Simulation summary

crystal	space group	system	theory	result
ordered Sn0.1Si0.9	I-4	Sn-site Al, on 1 of 4 sublattice sites	r2SCAN	lattice constant a 8.742 Å; lattice constant c 5.531 Å; mean distance from the doped site to its 4 nearest neighbours 2.454 Å; change in volume per atom -0.763 %
RhTe6I3	R-3c	Ru substituting for Rh, 1 in 4	r2SCAN+rVV10	lattice constant a 15.43 Å; lattice constant c 10.01 Å; mean distance from the doped site to its 6 nearest neighbours 2.665 Å; change in volume per atom -0.522 %
BaPd2Al9	P6/mmm	-	r2SCAN	lattice constant a 8.136 Å; lattice constant c 4.074 Å
CaNb6Sn6	P6/mmm	Sn-site Al (site 2 of 3), on 1 of 18 sublattice sites	r2SCAN	lattice constant a 5.781 Å; lattice constant c 9.702 Å; mean distance from the doped site to its 6 nearest neighbours 2.917 Å; change in volume per atom -0.455 %